Compound & Symmetry & Theory & Remark & Formation energy referenced to the Fm$\bar{3}$m phases of Rb$_{2}$SnCl$_{6}$ and Cs$_{2}$SnCl$_{6}$ [meV atom⁻¹] \\
\hline
CsRbSnCl6 & F-43m & DFT (PBE) & doubtful: it includes the strain energy of another functional's geometry & 1.720 \\